| Compound | Symmetry | Case | Functional | Electronic DOS in a window of about ±0.2 eV centered on the Fermi energy [states/eV per atom] |
|---|---|---|---|---|
| hexagonal Hf$_2$As | P$\bar{6}$2m, no. 189 | (10$\bar{1}$0) surface, 12.5 Å thick layer | DFT (r2SCAN) | 0.616 |
| hexagonal HfN | P6$_3$/mmc, no. 194 | (10$\bar{1}$0) surface, 10.8 Å thick layer | DFT (r2SCAN) | 0.357 |